Calculated properties

[r2SCAN] monoclinic AsCsSe2 (P21/c): G-modulus = 7 GPa, Young's modulus = 17 GPa
[r2SCAN] trigonal Al34BGdN36 (P3m1): G-modulus = 124 GPa, Young's modulus = 307 GPa